Simulation summary

When a vacancy–Mg defect pair (Vac(N)–Mg(B)) in h-BN (at the measured lattice, charge 0, atom: Mg with 3 N at 1.90 to 2.29 Å and 2 B at 2.44 Å, part of the defect) is calculated with r²SCAN (remark: the vacancy's electrons may be shared out unevenly), the Bader charge of Mg (ground state) is 1.60 e.

We ran r²SCAN on Mg diffusion via vacancies in IrSi (Pnma) (at a Si lattice site with a paired Si vacancy, cell axes ordered b < a < c) and found that its Bader charge of Mg (at the transition state) is 1.60 e, its magnetic moment of Mg (at the transition state) is 0 μB, its relaxation volume (at the transition state) is 3.1 Å³, its shortest Mg-Si distance (at the transition state) is 2.47 Å and its shortest Mg-Ir distance (at the transition state) is 2.50 Å.